AM05 predicts that Tl3WO3F3 in R3 (under 8 GPa) has a hole conductivity effective mass (directional harmonic mean) of 1.644 m_0.
WC predicts that NaSrZrBiO6 in F-43m has an atomic volume of 14.4 Å3/atom.
PBEsol gives Ca4BiSe2Cl in I4/mmm a compression modulus of 42 GPa.
r2SCAN predicts that Pb3MoO6 in C2/m ((001)-plane biaxial strain: -2%) has an electron effective mass m* of 0.72 m_0.